{"formula": "Ga2CO", "sg": "P3m1", "case": "neutral C vacancy, 36-atom cell", "xc": "MS2", "average DOS within approximately ±0.4 eV of the Fermi level [states/eV per atom]": 0.033}
{"formula": "HfZr", "sg": "P-6m2", "case": "(11-20) surface, 9.7 Å film", "xc": "r2SCAN+rVV10", "remark": "doubtful: it includes the strain energy of another functional's geometry", "surface energy σ [J/m^2]": 2.06}
{"formula": "PdSeS", "sg": "P21/c, no. 14", "case": "(0 1 0) slab, film thickness 11.5 Å", "xc": "GGA-PBE", "remark": "doubtful: it includes the strain energy of another functional's geometry", "surface energy σ [J/m^2]": 0.49}
{"formula": "PdCd3", "sg": "Pm-3m, no. 221", "case": "Cd_i^{0} defect, simulation box of 32 atoms", "xc": "GGA-PBEsol", "average DOS within approximately ±0.4 eV of the Fermi level [states/eV per atom]": 0.289}
{"formula": "TaNb2CN2", "sg": "Immm, no. 71", "xc": "LDA", "average DOS within approximately ±0.2 eV of the Fermi level [states/eV per atom]": 0.419, "polycrystalline shear modulus in the Voigt-Reuss-Hill approximation [GPa]": 164.6, "Young's modulus (Voigt–Reuss–Hill average) [GPa]": 425.8, "polycrystalline Poisson's ratio ν (Hill average)": 0.294, "longitudinal sound velocity vl (polycrystalline) [km/s]": 7.262, "speed of sound (shear waves, polycrystal) [km/s]": 3.924}
{"formula": "WMo2", "sg": "Fmmm, no. 69", "case": "(1 0 0) slab, film thickness 6.3 Å", "xc": "r²SCAN", "surface energy σ [J/m^2]": 3.70}
{"formula": "VOCl", "sg": "Pmmn, no. 59", "case": "nanosheet, 1 layer thick", "xc": "r2SCAN+rVV10", "CBM depth below vacuum [eV]": 5.43}
{"formula": "TaSbO5", "sg": "Amm2", "case": "W substituting for Sb, 1 in 4", "xc": "GGA-PBE", "unit-cell parameter a [Å]": 3.883, "b [Å]": 3.901, "c lattice constant [Å]": 13.18, "avg. dopant–NN distance (6 neighbors) [Å]": 1.956, "lattice volume change on a per-atom basis [%]": 0.843}
{"formula": "CoFe", "case": "(001)-oriented film, approx. thickness: 8 Å, orientation: {110} (parent cubic basis), substitution: Ru for outermost Fe", "xc": "revPBE", "average DOS within approximately ±0.2 eV of the Fermi level [states/eV per atom]": 1.668, "electron spin polarization in an energy window around EF [%]": -32.61, "maximum local spin moment [μB]": 1.770}
{"formula": "InP3O9", "sg": "Cc", "xc": "mBJ", "remark": "doubtful", "harmonic average of the effective mass of holes over crystal directions [m0]": 3.810}
{"formula": "CoCuGaAs", "sg": "Pmn21, no. 31", "xc": "GGA-PBE", "mean atomic volume [Å³/atom]": 14.2}
{"formula": "HfPtS2Se2", "sg": "Pm, no. 6", "xc": "GGA-PBE", "calculated widest gap in the density of states around EF [eV]": 0.616, "calculated E_gap (HOMO-LUMO) [eV]": 0.616}
{"formula": "Cd4HgS5", "sg": "R3m, no. 160", "case": "(11-20) slab, film thickness 4.1 Å", "xc": "r²SCAN", "IP [eV]": 6.08}
{"formula": "Na2BrCl", "sg": "P4/mmm, no. 123", "xc": "MACE-MPA-0 (machine-learned potential)", "bulk modulus B [GPa]": 21}
{"formula": "Al3PAs2", "sg": "P3m1, no. 156", "case": "V_P^{0} defect (site 1 of 2), simulation box of 36 atoms", "xc": "LDA", "calculated widest gap in the density of states around EF [eV]": 0.579, "calculated E_gap (HOMO-LUMO) [eV]": 0.000}
{"formula": "InAlAs2", "sg": "P-3m1, no. 164", "case": "(10-10) slab, film thickness 13.3 Å", "xc": "GGA-PBEsol", "E_vac − EF [eV]": 5.09}
{"formula": "TaSnS4", "case": "Y_Ta defect in a sheet, site fraction 1/6", "xc": "GGA-PBEsol", "E_vac − EF [eV]": 5.55}
{"formula": "CuAu-type InGaAs2", "case": "Si_As defect, site fraction 1/16", "xc": "LDA", "unit-cell parameter a [Å]": 4.101, "c lattice constant [Å]": 5.852, "avg. dopant–NN distance (4 neighbors) [Å]": 2.454, "lattice volume change on a per-atom basis [%]": -0.390}
{"formula": "Ti3MoN2", "sg": "C2", "xc": "GGA-PBEsol", "calculated band gap Eg [eV]": 0.00}
{"formula": "BN", "sg": "P-6m2", "case": "sheet, 1 layer", "xc": "LDA", "enthalpy of formation [eV/atom]": -1.51}
{"formula": "In2Ga4PSb4As", "sg": "Pm, no. 6", "xc": "SevenNet-l3i5 (machine-learned potential)", "mean atomic volume [Å³/atom]": 29.0}
{"formula": "WMoS2Te2", "sg": "P-6m2, no. 187", "case": "V_W^{0} defect, 24-site supercell, all Δμ = 0 relative to the elemental phases", "xc": "rev-vdW-DF2", "E_form [eV]": 5.33}
{"formula": "Al4N3P", "sg": "P3m1", "case": "(11-20) surface, 8.2 Å film", "xc": "PBE+D3(BJ)", "IP [eV]": 4.47}
{"formula": "HfO2", "case": "(100)-oriented film, ca. 7 Å thick, outermost oxygen exchanged for selenium", "xc": "GGA-PBE", "remark": "doubtful", "E_vac − EF [eV]": 3.82}
{"formula": "HfTiSe4", "sg": "C2/m, no. 12", "case": "nanosheet, 2 layers thick", "xc": "r2SCAN+D3(BJ)", "IP [eV]": 5.57}
{"formula": "CeLaH4", "sg": "R-3m, no. 166", "case": "Sr_Ce defect, 14.3% Sr doping", "xc": "GGA-PBEsol", "unit-cell parameter a [Å]": 3.895, "c lattice constant [Å]": 19.11, "avg. dopant–NN distance (8 neighbors) [Å]": 2.483, "lattice volume change on a per-atom basis [%]": 1.359}
{"formula": "SrCa3Zn2W2O12", "sg": "P1", "xc": "vdW-DF-C09", "enthalpy of formation [eV/atom]": -2.89}
{"formula": "LaYO2I2", "sg": "Imma, no. 74", "xc": "PBE+D3(BJ)", "density [g/cm3]": 5.778, "average distance from each atom to its closest neighbor [Å]": 2.643, "unit-cell parameter a [Å]": 5.692, "b [Å]": 5.706, "c lattice constant [Å]": 18.18, "mean interatomic distance between lanthanum and its 4 nearest neighbouring atoms [Å]": 2.390}
{"formula": "GaAl2As3", "sg": "P3m1, no. 156", "case": "In_Ga defect (site 2 of 2), site fraction 1/8", "xc": "GGA-PBE", "substitution energy [eV]": 0.35}
{"formula": "delafossite CuAlO2", "sg": "R-3m", "case": "Mn substituting for Cu, 1 in 7", "xc": "GGA-PBEsol", "M_tot per cell [μB]": 4, "maximum local spin moment [μB]": 3.708}
{"formula": "zinc-blende HgTe", "case": "(1 1 0) slab, film thickness 11.7 Å", "xc": "HSE", "calculated band gap Eg [eV]": 0.90, "experimental value": "bulk HgTe (zincblende, F-43m): band gap = 0.0 eV (298 K, zero-gap, direct)"}
{"formula": "tetragonal Heusler FeRh2Sb", "case": "(1 0 0) slab, film thickness 8.1 Å", "xc": "GGA-PBE", "E_vac − EF [eV]": 4.46}